Simulation summary

## GaB2P3 (P3m1)
DFT-LDA results
elastic constant C$_{44}$: 79.91 GPa
Poisson's ratio (Voigt–Reuss–Hill average): 0.224
H$_V$ (empirical estimate): 13.20 GPa
longitudinal sound velocity v$_l$ (polycrystalline): 8.163 km s⁻¹
polycrystalline transverse sound velocity: 4.870 km s⁻¹
Debye temperature (elastic): 668.4 K

## face-centered cubic Li
GGA-PBEsol results
elastic constant C$_{44}$: 11.65 GPa
Poisson's ratio (Voigt–Reuss–Hill average): 0.319
lab value: Li (bcc, Im-3m): Poisson's ratio = 0.359

## KSnAs (P63mc)
PET-OMAD-S (machine-learned potential) results
elastic constant C$_{44}$: 16.08 GPa
Poisson's ratio (Voigt–Reuss–Hill average): 0.258
longitudinal sound velocity v$_l$ (polycrystalline): 3.352 km s⁻¹
polycrystalline transverse sound velocity: 1.914 km s⁻¹
Debye temperature (elastic): 202.1 K

## reidite (ZrSiO$_4$) (I4$_1$/a)
PET-OMAD-S (machine-learned potential) results
elastic constant C$_{44}$: 91.48 GPa
Poisson's ratio (Voigt–Reuss–Hill average): 0.303
longitudinal sound velocity v$_l$ (polycrystalline): 8.532 km s⁻¹
polycrystalline transverse sound velocity: 4.537 km s⁻¹
Debye temperature (elastic): 706.0 K
lab value: ZrSiO4 (zircon, I41/amd): Poisson's ratio = 0.25 (298 K); ZrSiO4 (zircon, metamict): longitudinal speed of sound = 8.308 km/s (single crystal, 298 K, metamict (radiation-damaged), Hill average from single-crystal elastic constants, ultrasonic pulse), transverse speed of sound = 4.479 km/s (single crystal, 298 K, metamict (radiation-damaged), Hill average from single-crystal elastic constants, ultrasonic pulse), Debye temperature = 607.5 K (single crystal, 298 K, from elastic constants, metamict (radiation-damaged), another sample, Hill average, ultrasonic pulse)